First-principles data

Cu3In2ScO6 in C2/m was studied in LDA+U, where its enthalpy of mixing ΔH_mix from the R-3m end members ScCuO2 and InCuO2 equals 25.90 meV/atom. Cu3InSc2O6 in C2/m was studied in DFT-r2SCAN, where its enthalpy of mixing ΔH_mix from the R-3m end members ScCuO2 and InCuO2 equals 19.68 meV/atom.